* acac overlayer on the (211) face of iridium, 1.82 nm² cell, acac: acetylacetonate: rev-vdW-DF2 (remark: lies above a mixture of thinner and denser layers in rev-vdW-DF2) surface work function at 3.3 adsorbates/nm² 3.70 eV, average Bader charge per adsorbate at a coverage of 3.3 nm⁻² -0.48 e
* gas-phase reaction AlH2(iBu) → AlH3 + Me2C=CH2: ωB97M(2)//PBE0-D3(BJ) (remark: the same calculation in ωB97M-V missed its lab check; the saddle lies below the separated products) one-step enthalpic barrier at 298 K 97.7 kJ mol⁻¹
* amorphous InGaZnO4, O atom (bonded to 1 In and 2 Ga at 1.83 to 2.12 Å), defect-free, quenched sample 3: LAK on r²SCAN geometries (remark: such values missed their lab check; a learned potential made the glass) ¹⁷O quadrupole coupling constant (C_Q) 5.42 MHz
* Mo(C$_{6}$H$_{6}$)$_{2}$ on Mo(110) bearing a (2×1) half layer of O at threefold sites, molecularly adsorbed at 0.89 per nm²: r²SCAN+rVV10 (remark: at best metastable, as a reacted form is lower in r2SCAN+rVV10) closest nonbonded contact between adsorbate H and surface Mo 2.70 Å